Relaxed structures from a DFT study of interstitial H at the Sb core of the 30° Shockley partial in AlSb (F-43m)

They can include metastable forms and reference structures, such as a clean host or a free molecule. Learned potentials proposed many of the starting structures, and made any amorphous part.

The defect in the dipole's cell (Al288HSb288, net moment 1 μB), relaxed in r2SCAN:
577
Lattice="23.3494 -21.4254 1.0394 22.1577 21.4254 -0.9375 0 0 17.4789" pbc="T T T"
Sb 13.609 10.25 -0.402
Al 16.153 11.132 -0.263
Al 31.295 11.14 -0.331
Sb 18.735 6.683 -0.209
Sb 26.312 6.67 -0.178
Al 21.264 7.565 -0.174
Al 28.827 7.555 -0.239
Sb 21.232 10.239 -0.191
Sb 28.791 10.227 -0.243
Al 23.757 11.124 -0.186
Sb 16.183 13.813 -0.236
Al 18.723 14.698 -0.158
Al 26.275 14.69 -0.182
Sb 23.879 3.106 -0.086
Al 18.817 4.011 -0.131
Al 26.391 3.998 -0.116
Sb 23.757 13.8 -0.148
Sb 18.792 17.374 -0.067
Sb 26.302 17.366 -0.099
Al 24.006 0.434 0.046
Al 21.33 18.282 -0.041
Sb 21.495 -0.453 0.069
Al 16.58 0.451 0.069
Sb 19.136 -4.017 0.227
Sb 14.126 -0.499 0.155
Al 14.149 -3.179 0.309
Al 29.272 -3.114 0.254
Sb 31.909 -7.554 0.418
Sb 34.465 -3.908 0.415
Al 11.685 -6.865 0.502
Al 34.444 -6.612 0.521
Sb 11.713 -4.233 0.512
Sb 9.136 -7.63 0.641
Al 6.647 -3.149 0.772
H 11.217 3.419 0.786
Al 37.026 -3.065 0.908
Sb 6.704 -0.455 0.93
Al 4.252 0.485 1.038
Sb 44.9 -0.463 1.16
Al 42.4 0.446 1.227
Sb 4.591 3.144 1.306
Sb 37.194 -0.405 1.363
Al 7.155 4.019 1.352
Sb 7.227 6.696 1.47
Al 37.577 4.079 1.613
Sb 37.619 6.741 1.653
Al 9.777 7.553 1.677
Sb 35.071 3.258 1.807
Al 32.587 7.619 1.802
Sb 32.568 10.279 1.829
Al 12.341 11.172 1.758
Sb 14.916 6.689 1.863
Sb 30.095 6.679 1.937
Sb 17.435 10.25 1.935
Sb 10.455 -0.658 2.014
Al 15.138 4.027 2.028
Al 30.162 4.003 2.004
Sb 22.531 6.673 2.019
Al 17.454 7.575 1.96
Al 25.051 7.558 2.008
Sb 25.015 10.231 1.995
Al 19.968 11.132 1.992
Al 27.533 11.115 1.95
Sb 19.981 13.808 2.03
Sb 27.524 13.787 1.985
Al 22.509 14.699 2.047
Sb 32.742 -0.452 2.119
Sb 20.09 3.115 2.082
Sb 27.657 3.108 2.072
Al 22.61 4 2.087
Sb 22.562 17.375 2.138
Al 25.085 18.282 2.113
Sb 25.306 -0.458 2.225
Al 27.817 0.436 2.183
Al 22.913 -17.391 2.35
Sb 17.743 -0.456 2.31
Al 20.248 0.446 2.256
Sb 12.754 2.924 2.255
Sb 20.396 -18.299 2.39
Sb 22.988 -14.715 2.433
Al 25.515 -13.822 2.439
Al 22.991 -6.688 2.449
Sb 22.932 -4.015 2.381
Al 17.882 -3.129 2.416
Al 25.453 -3.128 2.383
Al 12.904 0.305 2.366
Al 17.971 -13.808 2.502
Sb 17.977 -11.138 2.532
Sb 25.544 -11.145 2.475
Al 28.076 -10.257 2.52
Al 20.493 -10.25 2.481
Sb 20.472 -7.577 2.468
Sb 28.071 -7.579 2.496
Sb 15.382 -4.041 2.513
Sb 30.565 -4.007 2.48
Al 33.092 -3.076 2.531
Al 15.424 -6.714 2.554
Al 30.603 -6.683 2.578
Al 10.407 -3.277 2.627
Al 35.056 0.719 2.616
Sb 33.161 -11.175 2.683
Al 12.936 -10.289 2.674
Sb 12.922 -7.626 2.712
Sb 35.716 -7.556 2.738
Al 7.877 -6.756 2.841
Sb 7.893 -4.091 2.905
Al 38.265 -6.701 2.978
Al 8.171 0.461 2.999
Sb 38.325 -4.022 3.067
Al 40.887 -3.144 3.166
Sb 3.082 -0.461 3.23
Al 0.588 0.457 3.294
Sb 41.15 -0.475 3.392
Al 38.653 0.399 3.499
Sb 8.524 3.092 3.508
Sb 38.799 3.1 3.747
Sb 11.08 6.61 3.891
Al 36.365 7.61 3.858
Al 11.089 3.908 4.032
Al 33.868 4.179 4.002
Sb 33.828 6.818 3.994
Al 13.614 7.55 4.029
Sb 13.613 10.246 3.968
Al 31.309 11.136 4.036
Al 28.835 7.567 4.127
Sb 28.798 10.238 4.125
Al 16.153 11.136 4.109
Sb 16.174 13.82 4.138
Sb 31.426 3.107 4.176
Sb 18.733 6.678 4.163
Sb 26.321 6.673 4.189
Al 21.262 7.565 4.197
Sb 21.236 10.24 4.179
Al 23.761 11.128 4.184
Sb 23.77 13.805 4.219
Al 18.714 14.699 4.217
Al 26.291 14.698 4.187
Al 31.522 0.411 4.33
Sb 16.349 3.106 4.257
Sb 23.883 3.109 4.283
Al 18.863 4.005 4.281
Al 26.393 3.999 4.251
Sb 18.772 17.375 4.315
Sb 26.346 17.378 4.266
Al 21.308 18.28 4.335
Sb 21.544 -0.455 4.429
Sb 29.022 -0.459 4.414
Al 24.047 0.439 4.403
Sb 24.157 -18.29 4.529
Al 26.691 -17.384 4.539
Al 16.442 0.434 4.477
Al 19.141 -17.401 4.591
Sb 26.776 -14.708 4.627
Al 21.728 -13.823 4.627
Sb 24.258 -7.579 4.642
Sb 19.155 -4.022 4.596
Sb 26.731 -4.021 4.59
Al 21.665 -3.126 4.558
Al 29.256 -3.12 4.63
Sb 19.211 -14.721 4.669
Al 29.316 -13.822 4.691
Sb 21.748 -11.145 4.663
Sb 29.356 -11.139 4.717
Al 16.72 -10.259 4.729
Al 24.272 -10.255 4.657
Sb 16.7 -7.591 4.725
Al 19.21 -6.694 4.657
Al 26.786 -6.695 4.667
Al 14.127 -3.206 4.725
Sb 13.942 -0.554 4.664
Sb 14.213 -11.16 4.826
Al 31.896 -10.247 4.841
Sb 31.915 -7.553 4.786
Sb 34.484 -3.907 4.779
Al 11.626 -6.701 4.881
Al 34.451 -6.612 4.887
Sb 11.596 -4.005 4.9
Sb 9.13 -7.622 5.011
Al 6.714 -3.154 5.133
Sb 6.982 -0.471 5.237
Al 35.116 0.718 5.231
Al 37.066 -3.1 5.256
Al 4.45 0.456 5.365
Sb 44.819 -0.463 5.553
Al 42.32 0.448 5.633
Sb 37.43 -0.474 5.711
Sb 4.647 3.13 5.655
Al 7.209 4.005 5.7
Sb 7.25 6.687 5.83
Al 37.601 4.082 5.95
Sb 37.626 6.743 6.022
Al 9.798 7.546 6.042
Sb 35.113 3.235 6.13
Al 12.344 11.174 6.126
Sb 14.903 6.662 6.244
Al 32.58 7.627 6.206
Sb 32.566 10.285 6.214
Sb 12.416 3.038 6.284
Al 30.151 4.008 6.342
Sb 30.089 6.683 6.307
Al 17.444 7.558 6.332
Sb 17.428 10.237 6.302
Al 27.533 11.11 6.322
Sb 27.648 3.11 6.443
Al 14.963 3.98 6.361
Sb 22.535 6.674 6.388
Al 25.055 7.558 6.375
Sb 25.015 10.23 6.365
Al 19.964 11.124 6.36
Sb 19.983 13.801 6.394
Sb 27.518 13.78 6.361
Al 22.511 14.697 6.411
Sb 32.963 -0.391 6.472
Sb 20.126 3.111 6.477
Al 22.636 4.002 6.47
Sb 22.57 17.373 6.495
Al 25.093 18.287 6.465
Sb 17.784 -0.465 6.627
Sb 25.275 -0.461 6.617
Al 20.281 0.441 6.598
Al 27.774 0.438 6.585
Al 22.901 -17.389 6.722
Sb 20.379 -18.298 6.763
Sb 22.983 -14.713 6.804
Al 25.509 -13.813 6.81
Sb 25.544 -11.136 6.844
Sb 20.468 -7.575 6.846
Al 22.988 -6.689 6.822
Sb 22.927 -4.016 6.758
Sb 30.59 -3.985 6.843
Al 17.893 -3.137 6.777
Al 25.447 -3.129 6.756
Al 12.678 0.414 6.846
Al 17.975 -13.804 6.868
Sb 17.977 -11.134 6.908
Al 20.492 -10.248 6.854
Al 28.078 -10.248 6.891
Sb 28.081 -7.569 6.864
Al 15.437 -6.74 6.925
Al 30.616 -6.668 6.944
Sb 15.404 -4.075 6.886
Al 33.123 -3.041 6.887
Sb 33.168 -11.181 7.046
Al 12.935 -10.295 7.012
Sb 12.926 -7.635 7.01
Sb 35.712 -7.554 7.11
Al 7.87 -6.768 7.22
Al 10.379 -3.284 7.202
Sb 7.867 -4.107 7.31
Al 38.259 -6.697 7.36
Sb 38.305 -4.016 7.465
Al 40.865 -3.135 7.549
Sb 3.125 -0.453 7.517
Al 0.625 0.459 7.606
Al 8.008 0.488 7.552
Sb 10.373 -0.667 7.824
Sb 41.055 -0.459 7.814
Sb 8.464 3.12 7.923
Al 38.55 0.473 7.959
Sb 38.778 3.148 8.129
Al 36.362 7.615 8.226
Al 33.869 4.057 8.346
Sb 11.063 6.626 8.276
Sb 13.611 10.249 8.337
Al 11.055 3.925 8.364
Sb 33.853 6.728 8.353
Al 13.603 7.555 8.398
Al 31.295 11.138 8.409
Sb 31.393 3.135 8.534
Sb 18.734 6.683 8.533
Al 28.828 7.555 8.502
Sb 21.231 10.238 8.549
Sb 28.792 10.226 8.497
Al 16.154 11.13 8.476
Sb 16.183 13.812 8.503
Al 31.61 0.473 8.615
Sb 16.287 3.112 8.574
Al 18.812 4.012 8.621
Al 26.399 3.998 8.63
Sb 26.313 6.67 8.563
Al 21.264 7.564 8.566
Al 23.756 11.123 8.554
Sb 23.756 13.798 8.591
Al 18.723 14.697 8.581
Al 26.274 14.688 8.557
Sb 26.3 17.364 8.638
Sb 29.101 -0.447 8.746
Sb 23.889 3.105 8.667
Sb 18.79 17.373 8.672
Al 21.328 18.281 8.696
Sb 21.502 -0.456 8.819
Al 24.012 0.434 8.79
Al 16.581 0.454 8.81
Sb 24.173 -18.289 8.882
Al 26.711 -17.387 8.882
Al 21.655 -3.127 8.935
Sb 14.127 -0.494 8.916
Al 19.134 -17.394 8.965
Sb 19.208 -14.717 9.04
Sb 26.782 -14.71 8.983
Al 21.725 -13.819 8.996
Al 29.324 -13.831 9.049
Sb 21.751 -11.143 9.031
Al 24.273 -10.249 9.025
Sb 24.264 -7.574 9.01
Al 19.199 -6.693 9.032
Al 26.792 -6.685 9.032
Sb 19.142 -4.018 8.976
Sb 26.743 -4.011 8.955
Al 29.271 -3.112 8.99
Sb 29.357 -11.146 9.082
Al 16.711 -10.265 9.107
Sb 16.688 -7.596 9.112
Al 14.148 -3.177 9.062
Sb 14.191 -11.14 9.198
Al 31.897 -10.253 9.204
Sb 31.911 -7.558 9.154
Al 11.687 -6.87 9.245
Sb 34.465 -3.908 9.153
Al 34.444 -6.612 9.259
Sb 11.714 -4.24 9.258
Sb 9.137 -7.632 9.381
Al 6.644 -3.15 9.508
Al 37.026 -3.066 9.647
Sb 6.695 -0.456 9.661
Al 4.245 0.487 9.771
Sb 44.896 -0.464 9.893
Al 42.397 0.445 9.963
Sb 4.599 3.146 10.036
Sb 37.194 -0.406 10.103
Al 7.168 4.019 10.097
Sb 7.231 6.699 10.212
Al 37.577 4.079 10.352
Sb 37.619 6.74 10.393
Al 9.783 7.555 10.421
Sb 35.071 3.258 10.547
Al 32.588 7.619 10.543
Al 12.341 11.175 10.495
Sb 12.44 3.072 10.59
Sb 14.91 6.682 10.608
Sb 32.569 10.28 10.57
Sb 10.434 -0.669 10.748
Al 14.969 4.004 10.716
Al 30.167 4.003 10.746
Sb 30.097 6.679 10.678
Al 17.448 7.568 10.702
Al 25.05 7.557 10.748
Sb 17.43 10.245 10.675
Sb 25.014 10.23 10.735
Al 19.964 11.129 10.732
Al 27.532 11.114 10.69
Sb 27.521 13.785 10.724
Sb 20.08 3.114 10.829
Sb 27.663 3.108 10.816
Al 22.603 3.999 10.832
Sb 22.529 6.672 10.76
Sb 19.978 13.805 10.769
Al 22.506 14.697 10.786
Al 25.08 18.279 10.848
Sb 32.743 -0.451 10.858
Al 27.82 0.436 10.925
Sb 22.557 17.373 10.876
Sb 25.311 -0.459 10.968
Al 12.819 0.446 11.026
Al 20.244 0.446 10.999
Sb 20.387 -18.3 11.121
Al 22.9 -17.388 11.072
Sb 22.936 -4.017 11.124
Al 25.456 -3.128 11.124
Sb 17.736 -0.45 11.055
Sb 22.984 -14.713 11.167
Al 17.972 -13.811 11.242
Al 25.509 -13.817 11.17
Sb 25.541 -11.14 11.209
Al 20.494 -10.251 11.222
Sb 20.474 -7.578 11.211
Sb 28.069 -7.574 11.231
Al 22.994 -6.689 11.19
Sb 30.564 -4.002 11.215
Al 17.881 -3.123 11.158
Sb 17.98 -11.143 11.276
Al 28.071 -10.25 11.251
Al 15.422 -6.708 11.301
Al 30.601 -6.677 11.308
Sb 15.38 -4.032 11.262
Al 33.093 -3.074 11.269
Sb 33.162 -11.172 11.417
Al 12.937 -10.289 11.416
Al 10.4 -3.284 11.368
Al 35.057 0.719 11.356
Sb 12.922 -7.625 11.456
Sb 35.716 -7.553 11.476
Al 7.874 -6.758 11.579
Sb 7.886 -4.095 11.641
Al 38.266 -6.7 11.717
Al 8.152 0.462 11.732
Sb 38.325 -4.022 11.807
Al 40.888 -3.144 11.905
Sb 3.073 -0.464 11.961
Al 0.58 0.456 12.027
Sb 41.152 -0.475 12.132
Al 38.655 0.399 12.238
Sb 8.482 3.093 12.267
Sb 38.8 3.1 12.485
Sb 11.064 6.623 12.638
Al 36.367 7.609 12.599
Al 11.065 3.914 12.688
Al 33.871 4.179 12.744
Sb 33.829 6.818 12.734
Sb 13.609 10.251 12.707
Al 13.601 7.556 12.763
Al 16.15 11.137 12.848
Al 31.31 11.14 12.775
Sb 16.248 3.115 12.95
Sb 31.431 3.107 12.917
Sb 18.725 6.675 12.903
Sb 26.322 6.673 12.929
Al 21.256 7.56 12.937
Al 28.835 7.568 12.867
Sb 21.231 10.235 12.918
Sb 28.799 10.24 12.865
Al 23.757 11.125 12.923
Sb 16.173 13.82 12.878
Al 26.287 14.694 12.926
Sb 23.883 3.108 13.022
Al 18.789 4.001 12.993
Al 26.393 3.999 12.991
Sb 23.766 13.802 12.959
Al 18.714 14.699 12.957
Sb 26.337 17.374 13.004
Al 24.046 0.438 13.143
Al 31.525 0.411 13.07
Sb 18.772 17.375 13.055
Al 21.308 18.28 13.074
Sb 24.128 -18.29 13.25
Al 26.649 -17.375 13.242
Sb 21.543 -0.455 13.169
Sb 29.025 -0.459 13.155
Al 16.407 0.451 13.206
Al 19.142 -17.403 13.329
Sb 19.155 -4.021 13.336
Sb 26.734 -4.021 13.331
Al 21.665 -3.126 13.299
Sb 13.876 -0.461 13.341
Sb 19.213 -14.724 13.409
Sb 26.765 -14.701 13.356
Al 21.728 -13.824 13.364
Al 29.3 -13.802 13.415
Sb 21.75 -11.147 13.402
Sb 29.349 -11.123 13.447
Al 24.273 -10.255 13.396
Sb 24.26 -7.58 13.382
Al 19.212 -6.693 13.397
Al 26.788 -6.694 13.406
Al 14.099 -3.134 13.435
Al 29.259 -3.121 13.37
Al 16.721 -10.259 13.47
Sb 16.701 -7.59 13.465
Sb 31.912 -7.535 13.517
Sb 34.485 -3.903 13.518
Sb 14.215 -11.16 13.568
Al 31.886 -10.223 13.561
Al 11.626 -6.692 13.623
Al 34.452 -6.607 13.624
Sb 11.59 -3.993 13.643
Sb 9.131 -7.617 13.751
Al 6.704 -3.162 13.869
Al 37.068 -3.098 13.996
Sb 6.963 -0.481 13.965
Al 35.118 0.719 13.971
Al 4.433 0.452 14.097
Sb 44.82 -0.463 14.294
Al 42.322 0.447 14.373
Sb 4.554 3.131 14.362
Al 7.073 4.035 14.372
Sb 37.433 -0.472 14.451
Sb 7.224 6.712 14.551
Al 37.606 4.081 14.691
Al 9.765 7.609 14.749
Sb 37.629 6.742 14.762
Sb 35.118 3.235 14.872
Al 32.581 7.629 14.946
Al 12.341 11.181 14.864
Sb 12.372 3.064 14.966
Sb 14.899 6.67 14.976
Sb 30.089 6.684 15.047
Sb 17.426 10.239 15.042
Sb 32.566 10.287 14.953
Al 14.924 3.991 15.097
Al 30.152 4.008 15.081
Sb 22.532 6.672 15.126
Al 17.441 7.56 15.072
Al 25.053 7.556 15.113
Sb 25.014 10.229 15.103
Al 19.962 11.124 15.1
Al 27.532 11.111 15.061
Sb 19.982 13.801 15.134
Sb 27.518 13.782 15.1
Sb 32.965 -0.391 15.213
Sb 20.094 3.114 15.184
Sb 27.649 3.109 15.182
Al 22.613 4 15.195
Al 22.51 14.697 15.151
Sb 22.569 17.373 15.235
Al 25.092 18.286 15.207
Al 20.265 0.445 15.328
Al 27.774 0.436 15.325
Sb 17.765 -0.457 15.35
Sb 25.275 -0.462 15.356
Sb 20.378 -18.299 15.503
Al 22.898 -17.39 15.46
Sb 22.981 -14.714 15.543
Al 25.506 -13.813 15.547
Sb 22.928 -4.017 15.498
Al 17.884 -3.129 15.508
Al 25.448 -3.131 15.497
Al 17.978 -13.805 15.608
Sb 17.98 -11.136 15.647
Sb 25.545 -11.136 15.584
Al 20.495 -10.249 15.594
Al 28.077 -10.245 15.63
Sb 20.471 -7.577 15.585
Sb 28.081 -7.567 15.605
Al 15.429 -6.718 15.65
Al 22.99 -6.69 15.563
Sb 15.386 -4.046 15.591
Sb 30.591 -3.984 15.584
Al 33.124 -3.04 15.628
Al 12.656 0.451 15.582
Sb 12.925 -7.63 15.748
Al 30.617 -6.666 15.684
Sb 33.151 -11.134 15.766
Al 12.936 -10.292 15.75
Sb 35.712 -7.548 15.849
Al 10.373 -3.263 15.943
Al 7.87 -6.763 15.959
Sb 7.865 -4.101 16.049
Al 38.26 -6.694 16.099
Sb 38.307 -4.013 16.205
Al 40.867 -3.133 16.289
Sb 3.126 -0.453 16.261
Al 0.626 0.457 16.349
Al 7.983 0.479 16.273
Sb 10.365 -0.642 16.573
Sb 41.058 -0.457 16.556
Sb 8.269 3.132 16.556
Al 38.552 0.474 16.7
Al 10.768 4.056 16.82
Sb 38.784 3.148 16.872
Sb 11.025 6.711 16.96
Al 36.363 7.615 16.964
Al 33.869 4.057 17.085
Sb 33.854 6.729 17.092
Al 13.595 7.554 17.123
Sb 16.294 3.11 17.294
Sb 31.393 3.135 17.273
Al 31.609 0.472 17.355
Sb 29.101 -0.449 17.487
Sb 24.162 -18.291 17.627
Al 26.695 -17.386 17.629
Al 19.142 -17.395 17.71
Sb 26.776 -14.71 17.724
Al 21.728 -13.821 17.739
Sb 26.743 -4.013 17.697
Al 21.65 -3.124 17.669
Sb 19.211 -14.717 17.782
Al 29.315 -13.827 17.786
Sb 21.754 -11.145 17.773
Sb 29.355 -11.143 17.823
Al 16.709 -10.259 17.839
Al 24.277 -10.252 17.768
Sb 16.684 -7.587 17.836
Sb 24.266 -7.577 17.751
Al 19.197 -6.691 17.767
Al 26.794 -6.688 17.776
Sb 14.192 -11.139 17.936
Al 31.893 -10.248 17.948
